DFT results

GeSi<sub>6</sub>C (R3m), uniaxially strained by +0.8% along [1-100]; BEEF-vdW; electronic DOS in a window of about ±0.2 eV centered on the Fermi energy: 0.042 states/eV per atom; E<sub>strained</sub> − E<sub>unstrained</sub>: 0.548 meV per atom; uniaxial stress (tension positive): 1.229 GPa
ordered Hf<sub>0.5</sub>Zr<sub>0.5</sub>B<sub>2</sub> (Pmmm); HSE; electronic DOS in a window of about ±0.2 eV centered on the Fermi energy: 0.080 states/eV per atom
Ag<sub>2</sub>La<sub>2</sub>O<sub>5</sub> (C2/m), -4.5% equibiaxial strain in (100), other strain components zero; GGA-PBEsol; electronic DOS in a window of about ±0.2 eV centered on the Fermi energy: 0.261 states/eV per atom; E<sub>strained</sub> − E<sub>unstrained</sub>: 70.27 meV per atom; half-trace of the in-plane stress tensor (compression negative): -18.73 GPa
CuV<sub>2</sub> (P2<sub>1</sub>/m); r²SCAN; electronic DOS in a window of about ±0.2 eV centered on the Fermi energy: 1.008 states/eV per atom